Co7Ga16Sc [C2/m]
functional: DFT (r2SCAN)
shear modulus G: 55 GPa
elastic modulus (E): 141 GPa

C2NOZr4 [R-3m]
functional: DFT (r2SCAN)
shear modulus G: 147 GPa
elastic modulus (E): 363 GPa

Ca4YO5 [I4/mmm]
functional: DFT (r2SCAN)
shear modulus G: 86 GPa
elastic modulus (E): 210 GPa

Cd2N3Ti4 [P6_3mc]
functional: DFT (r2SCAN)
shear modulus G: 89 GPa
elastic modulus (E): 224 GPa